Computed values

Q: What does r²SCAN give for Rb2TlNO4 (Imm2)?
A: The mean electron mass is 0.87 electron masses.

Task: estimate the r²SCAN result for AgInGeO4 (I-4).
Answer: mean electron mass 0.30 electron masses